Computed values

* AlPtPd2 (P4/mmm): DFT (LDA) bulk elastic modulus 227 GPa
* hcp silver, applied [11-20]–[0001] shear of +1.5%: DFT (r2SCAN) lowest zone-center optical phonon frequency (negative if imaginary) 63.56 1/cm
* Ga2TeSe (R-3m): DFT-PBEsol unit-cell edge length a 3.977 Å, c-axis length 19.44 Å, D_calc 6.473 g cm⁻³, mean NN distance 2.782 Å, minimum distance from Ga to its nearest neighbors 2.753 Å, distance from gallium to the furthest atom in its first coordination sphere 2.870 Å
* GaTi4C2Se (P-6m2): DFT (r2SCAN) average DOS within approximately ±0.2 eV of the Fermi level 0.259 states/eV per atom
* In5NP2As2 (R3m), at 2 GPa: DFT-PBEsol volume per atom 24 Å³ per atom
* CuPtCaSi2 (I-4m2): hybrid DFT (HSE06) enthalpy of formation -0.7 eV/atom
* Cd3ZnSe4 (R3m), at 4 GPa: DFT-PBEsol computed Eg (direct) 0.637 eV
* Cu3Mo (Pm-3m): DFT (r2SCAN) (remark: not the ground state) volume per atom 13 Å³ per atom
* CaCu4In (F-43m), -1.5% uniaxial strain along [001]: HSE03 volume per atom 16 Å³ per atom
* Y2PtSi (Amm2): DFT (r2SCAN) average DOS within approximately ±0.2 eV of the Fermi level 0.580 states/eV per atom, mean carrier speed at the Fermi energy 3.304 10⁵ m/s, isotropically averaged Drude plasma energy 2.829 eV, direction-averaged resistivity scaling figure of merit (ρ0λ) 23.62 10⁻¹⁶ Ω m²
* Ti4SiGe3 (Cm), on the lattice of Sn4SiGe3: DFT-PBEsol magnetic moment per atom 0.1 Bohr magnetons per atom
* HfO2 (P42/nmc), +3.6% shear strain between [001] and [110]: TPSS strain energy per atom 1.547 meV per atom, stress in shear 1.238 GPa